Calculated properties

- SnBi2Se4 [I-4m2, no. 119]: DFT (PBE) ΔE_f -0.28 eV atom⁻¹
- VNiAg [Imm2, no. 44]: DFT (PBE) ΔE_f 0.17 eV atom⁻¹
- LiBiTe2 [R-3m]: PW91 ΔE_f -0.56 eV atom⁻¹
- MoRe3 [Pmm2, no. 25]: SCAN (remark: doubtful: it includes the strain energy of another functional's geometry) ΔE_f 0.16 eV atom⁻¹